With DFT (r2SCAN), we obtain for C on O's site next to interstitial Na in alpha-quartz SiO2 [P3221] (charge -1) (remark: such values missed their lab check) an initial-state O 1s core-level binding energy shift relative to the pristine crystal for an atom 4.3 Å from the defect center of -0.16 eV, an initial-state O 1s core-level binding energy shift relative to the pristine crystal for an atom 4.4 Å from the defect center of -1.17 eV, an initial-state O 1s core-level binding energy shift relative to the pristine crystal for an atom 4.5 Å from the defect center of -0.08 eV and an initial-state O 1s core-level binding energy shift relative to the pristine crystal for an atom 5.3 Å from the defect center of -1.24 eV. Calculations on the complex formed by substitutional Mg on the Hf site and substitutional C on the O site in monoclinic hafnium oxide [P2₁/c] (+2 charge state, on the oxygen site with 3 hafnium neighbors between 2.04 and 2.14 Å) with DFT (r2SCAN) (remark: such values missed their lab check) yield an initial-state O 1s core-level binding energy shift relative to the pristine crystal for an atom 1.5 Å from the defect center of 2.54 eV, an initial-state O 1s core-level binding energy shift relative to the pristine crystal for an atom 1.7 Å from the defect center of 2.64 eV, an initial-state O 1s core-level binding energy shift relative to the pristine crystal for an atom 2.3 Å from the defect center of 0.35 eV, an initial-state O 1s core-level binding energy shift relative to the pristine crystal for an atom 2.7 Å from the defect center of 0.04 eV, an initial-state O 1s core-level binding energy shift relative to the pristine crystal for an atom 3.0 Å from the defect center of -0.07 eV and an initial-state O 1s core-level binding energy shift relative to the pristine crystal for an atom 3.1 Å from the defect center of 0.66 eV.